Ag<sub>2</sub>La (space group Imma) | PBE | incompressibility: 57 GPa
LuCr(BO3)2 (space group R-3), double counting: following, kelvin: 600 | PBEsol+DMFT at 600 K | magnetic-ion contribution to the states at the poorer edge of the DMFT gap (0 if there is no gap or a wide band sets it): 78 % | mean long-time local moment on chromium in dynamical mean-field theory: 3.0 Bohr magnetons
CoNaF<sub>4</sub> (space group P1) | r2SCAN+U | largest atom-resolved magnetic moment: 3.11 Bohr magnetons | μ<sub>0M</sub>: 0.20 T | energy of the lowest non-ferromagnetic order relative to the ferromagnetic state: -81 meV per magnetic atom
AuRb<sub>2</sub>CsBr<sub>4</sub> (space group I4/mmm) | r2SCAN+rVV10 | theoretical density: 4.40 g/cm^3 | energy above the convex hull of competing phases: 157 meV per atom | cohesion energy: 2.94 eV/atom
InAlSb2 (space group P-4m2) | r2SCAN+rVV10 | ΔE<sub>f</sub>: -0.21 eV/atom
TlKS<sub>2</sub> (space group I-4m2) | HSEsol | ΔE<sub>f</sub>: -0.70 eV/atom
Mo<sub>3</sub>RbO<sub>8</sub> (space group P-3m1) | HSE06 | largest atom-resolved magnetic moment: 1.53 Bohr magnetons | μ<sub>0M</sub>: 0.00 T | energy of the lowest non-ferromagnetic order relative to the ferromagnetic state: -31 meV per magnetic atom
BiY<sub>3</sub>O<sub>4</sub>I<sub>4</sub> (space group P4mm) | r2SCAN+rVV10 | shear modulus: 24.7 GPa | elastic modulus (E): 60.5 GPa
tetragonal KSbF<sub>6</sub> (space group P4<sub>2</sub>/mcm) | r2SCAN+rVV10 | volume per atom: 16.0 Å³/atom
InAlS2 (space group I4/mcm) | r2SCAN, harmonic | softest optical mode frequency at the Γ point (r2SCAN, negative for an unstable mode): -68 cm^-1 | r2SCAN maximum zone-center phonon frequency without the nonanalytic correction: 496 cm^-1 | softest cell-doubling zone-boundary phonon in r2SCAN (imaginary frequencies given as negative): -52 cm^-1 | max. imag. phonon freq. (r2SCAN, listed as negative, 0 if none): -68 cm^-1 | ω<sub>max</sub> (r2SCAN): 496 cm^-1
BiLu<sub>2</sub>LaO<sub>6</sub> (space group Pmc2<sub>1</sub>), spin polarisation off | PBE | volume per atom: 14.9 Å³/atom
Li<sub>2</sub>CN<sub>2</sub> (space group I4/mmm) | r2SCAN+rVV10 | incompressibility: 54 GPa
ZrSi<sub>2</sub>N<sub>4</sub> (space group Imma) | PBE | shear modulus: 136 GPa | elastic modulus (E): 342 GPa
ULiRb<sub>2</sub>H<sub>6</sub> (space group Fm-3m) | r2SCAN | shear modulus: 11.8 GPa | elastic modulus (E): 29 GPa
CuCoO<sub>5</sub>P (space group C2/c) | r2SCANh | largest atom-resolved magnetic moment: 2.85 Bohr magnetons | μ<sub>0M</sub>: 0.00 T
ZnLi<sub>2</sub>Cl<sub>4</sub> (space group I-42m) | DD-r2SCANH with spin-orbit coupling | computed VBM–CBM gap: 8.49 eV
Ni<sub>8</sub>O<sub>9</sub> (space group P-31m) | r2SCAN+U | volume per atom: 9.4 Å³/atom
ZnNiZr<sub>2</sub>B<sub>2</sub> (space group Amm2) | r2SCAN | theoretical density: 7.03 g/cm^3 | cohesion energy: 5.63 eV/atom | total DOS at the Fermi energy: 0.35 per eV per atom
Al<sub>2</sub>Ga<sub>2</sub>CaAs<sub>4</sub> (space group P-3m1) | PBE | volume per atom: 23.6 Å³/atom
Fe<sub>3</sub>Rb<sub>4</sub>F<sub>13</sub> (space group P2/m) | r2SCAN+U | theoretical density: 3.84 g/cm^3 | energy above the convex hull of competing phases: 17 meV per atom
BeOs<sub>2</sub>W (space group Fm-3m) | r2SCAN | magnetic moment: 0.00 μ_B/atom
CuCsO<sub>2</sub> (space group Fd-3m) | r2SCAN+rVV10 | largest atom-resolved magnetic moment: 0.07 Bohr magnetons | μ<sub>0M</sub>: 0.02 T | spin polarization ratio at the Fermi energy (absolute value): 48 %
IrPS (space group Pmn2<sub>1</sub>) | PBE | shear modulus: 108.9 GPa | elastic modulus (E): 272 GPa
Ni<sub>2</sub>SiP<sub>3</sub> (space group P2<sub>1</sub>) | r2SCAN | shear modulus: 52 GPa | elastic modulus (E): 140 GPa